First-principles data

SevenNet-l3i5 (machine-learned potential) run on Pb₃SnTi₂O₉ (P4/mmm) finished: lowest zone-center optical phonon frequency (negative if imaginary) = -204.2 cm-1
rSCAN run on Cu₃Te₂ (P4mm) finished: calculated E_gap = 0.00 eV